Calculated properties

| Compound | System | Theory | ω_harm [cm-1] | Anharmonic wavenumber estimated from a Morse potential [cm-1] | Harmonic wavenumber after deuteration (H → D) [cm-1] |
|---|---|---|---|---|---|
| Si(110) with adsorbed H covering the rest of the surface | band of the Si-H stretch of SiH bonded to Ge and two Si (one mode per cell) at the reacting site before the step Cl* + H* → HCl(g) (at two bonded surface atoms (Si-Cl and Ge-H)), slab model with a cell area of 1.3 nm² | r2SCAN+rVV10 | 2157 | 2077 | 1551 |